DFT results

r²SCAN+rVV10 gives the band of the rock of CH3 bonded to Si (the highest in wavenumber of 3 such; 3 modes per cell) at the reacting site after the step O-H* + SiMe3(NMe2) → O-SiMe3* + HNMe2 on α-quartz SiO2(10-10) with 7.6 vicinal silanols per nm² (1.3 nm² cell) (remark: such values missed their lab check in r2SCAN+rVV10; the product may have lower forms) a mean harmonic wavenumber weighted by IR intensity of 865 1/cm and a harmonic frequency ω of the deuterated analog (D for H) of 753 1/cm.